Computed values

PtAu5Ag4 [P4/mmm] was studied in DFT (r2SCAN), where its a-axis lattice constant equals 2.880 Å and its c lattice constant equals 20.65 Å. Ag substituting for Mg in MgV2O4 [I41/amd] (1 in 4) was studied in DFT (r2SCAN) (remark: not the ground state), where its a-axis lattice constant equals 5.970 Å, its c lattice constant equals 8.472 Å, its mean dopant–neighbour distance over the 4 closest atoms equals 2.173 Å and its ΔV_atom/V_atom equals 2.235 %. Within DFT (r2SCAN), rhombohedral Co₅Fe₃ [R3̄m, #166] is found to have an a-axis lattice constant of 3.997 Å and a c lattice constant of 19.58 Å. Within DFT (r2SCAN), a Zr atom occupying a vanadium lattice site (Zr_{V}) (site 1 of 4) in monoclinic V₄CaO₁₀ [Pm, #6] (site fraction 1/8) is found to have an a-axis lattice constant of 4.652 Å, a b-axis length of 3.601 Å, a c lattice constant of 11.68 Å, an average nearest-neighbor distance at the doped site of 1.842 Å and a ΔV_atom/V_atom of 1.754 %.